Simulation summary

tetragonal NbTaFeO6 (space group P42nm) by r2SCAN+U => EFG Vzz (Nb) 2.37 ×10²¹ V/m², Nb quadrupolar asymmetry parameter ηQ 0.61, Nb quadrupolar coupling magnitude 18.3 MHz, highest pure quadrupole resonance frequency of niobium 2.95 MHz
triclinic SnP2O7 (tin(IV) pyrophosphate) (space group P-1) by r2SCAN => single-crystal elastic constant C45 6.2 GPa, single-crystal elastic constant C46 7.2 GPa, single-crystal elastic constant C56 -13.8 GPa